Computed values

Within DFT (PBEsol), BaGe2O5 (C2/c) (remark: without LO-TO splitting) is found to have a top zone-centre optical mode of 793 cm⁻¹. Within DFT (r2SCAN), Ba2Cu2SSeTe (Cm, monoclinic) (remark: without LO-TO splitting) is found to have a top zone-centre optical mode of 256 cm⁻¹.